* vertical heterostructure of one BN monolayer on one polar α-In<sub>2</sub>Se<sub>3</sub>-type Ga<sub>2</sub>Se<sub>3</sub> monolayer, √7×√7 on √3×√3 cells, rotated by 11°, the polar layer strained to fit, the polar layer's dipole towards BN, which lies on its fourfold side: HSE06 on r²SCAN+rVV10 geometries (remark: not checked against measurements) valence band maximum relative to the vacuum above (at 0.50 of the way from Γ to K in the supercell's folded zone) -5.273 eV, wavefunction weight on layer 1 from the bottom at the valence band edge E<sub>v</sub> 100 %, wavefunction weight on layer 2 from the bottom at the valence band edge E<sub>v</sub> 0.00 %, conduction band minimum at the supercell Γ point relative to the vacuum level above -3.478 eV, layer-resolved CBM weight (layer 1, numbered bottom to top) 99 %, layer-resolved CBM weight (layer 2, numbered bottom to top) 1 %
* bilayer of α-In2Se3-type Ga2Se3 (fourfold side down) in AbBcA BaAcB stacking, sites lettered from the bottom, anions in capitals: HSE06 on r²SCAN+rVV10 geometries (remark: not checked against measurements) VBM energy at 0.32 of the Γ→M path referenced to the vacuum level above -6.626 eV, wavefunction weight on layer 1 from the bottom at the valence band edge E<sub>v</sub> 0.00 %, wavefunction weight on layer 2 from the bottom at the valence band edge E<sub>v</sub> 100 %, CBM at Γ vs. vacuum (top surface) -6.016 eV, layer-resolved CBM weight (layer 1, numbered bottom to top) 96 %, layer-resolved CBM weight (layer 2, numbered bottom to top) 4 %
* monolayer MoS<sub>2</sub> capped with two WS<sub>2</sub> layers in an overall AbA BaB AbA registry, sites lettered from the bottom, anions in capitals, strained to a common lattice: rev-vdW-DF2 with spin-orbit coupling (remark: not checked against measurements) VBM at Γ relative to the vacuum level above -5.459 eV, wavefunction weight on layer 1 from the bottom at the valence band edge E<sub>v</sub> 15 %, wavefunction weight on layer 2 from the bottom at the valence band edge E<sub>v</sub> 60 %, wavefunction weight on layer 3 from the bottom at the valence band edge E<sub>v</sub> 25 %, E<sub>C</sub>(K) − E<sub>vac</sub>,top -4.402 eV, layer-resolved CBM weight (layer 1, numbered bottom to top) 100 %
* H-type WSe<sub>2</sub>/MoSe<sub>2</sub> heterobilayer with AbA/CbC stacking (bottom/top), sites lettered from the bottom, anions in capitals, strained to a common lattice: rev-vdW-DF2 with spin-orbit coupling (remark: not checked against measurements) K-point valence band edge referenced to the upper vacuum level -5.123 eV, wavefunction weight on layer 1 from the bottom at the valence band edge E<sub>v</sub> 99 %, wavefunction weight on layer 2 from the bottom at the valence band edge E<sub>v</sub> 1 %, E<sub>CBM</sub>(0.56 Γ→K) − E<sub>vac</sub> (top side) -4.079 eV, layer-resolved CBM weight (layer 1, numbered bottom to top) 36 %, layer-resolved CBM weight (layer 2, numbered bottom to top) 64 %
* few-layer MoSe<sub>2</sub> (N = 3) in the AbA CaC AbA configuration, sites lettered from the bottom, anions in capitals: r²SCAN+rVV10 (remark: not checked against measurements) VBM at Γ relative to the vacuum level above -5.305 eV, wavefunction weight on layer 1 from the bottom at the valence band edge E<sub>v</sub> 22 %, wavefunction weight on layer 2 from the bottom at the valence band edge E<sub>v</sub> 57 %, wavefunction weight on layer 3 from the bottom at the valence band edge E<sub>v</sub> 22 %, E<sub>CBM</sub>(0.56 Γ→K) − E<sub>vac</sub> (top side) -4.100 eV, layer-resolved CBM weight (layer 1, numbered bottom to top) 22 %
* a bilayer of α-In2Se3-type In2S3 (fourfold side down) on α-In2Se3-type In2S3 (fourfold side up) in AcBbA BaAcB stacking, sites lettered from the bottom, anions in capitals: rev-vdW-DF2 with spin-orbit coupling (remark: not checked against measurements; a layer's own planes slip at some shifts, so it may keep its form only by symmetry) VBM energy at 0.29 of the Γ→M path referenced to the vacuum level above -7.184 eV, wavefunction weight on layer 1 from the bottom at the valence band edge E<sub>v</sub> 50 %, wavefunction weight on layer 2 from the bottom at the valence band edge E<sub>v</sub> 50 %, CBM at Γ vs. vacuum (top surface) -6.277 eV, layer-resolved CBM weight (layer 1, numbered bottom to top) 50 %, layer-resolved CBM weight (layer 2, numbered bottom to top) 50 %
* α-In<sub>2</sub>Se<sub>3</sub> monolayer, at -2% biaxial strain, relaxed from a polar start, fourfold metal below and sixfold above: HSE06 on r²SCAN+rVV10 geometries (remark: not checked against measurements; another form is lower than the polar one) VBM energy at 0.22 of the Γ→M path referenced to the vacuum level above -6.820 eV, CBM at Γ vs. vacuum (top surface) -5.213 eV
* 2D SnTe (monolayer, SnS prototype), at +2% strain along the armchair axis with the other axis held, relaxed from a polar start: r²SCAN+rVV10 (remark: not checked against measurements) valence band maximum relative to the vacuum above (at 0.80 of the way from Γ to X) -4.309 eV, E<sub>CBM</sub>(0.83 Γ→Y) − E<sub>vac</sub> (top side) -3.311 eV